Formula & Symmetry & Functional & Result \\
\hline
SrCu2S2 & P-3m1, No. 164 & r2SCAN & ΔHf -1.08 eV per atom \\
HfZr3Fe8 & R3m, No. 160 & r2SCAN, from the Fermi surface & ⟨ωp⟩ 3.29 eV \\